Computed values

compound & symmetry & theory & theoretical E_gap [eV] \\
\hline
SrI2 & Pnma & HSE06@PBE & 4.71 \\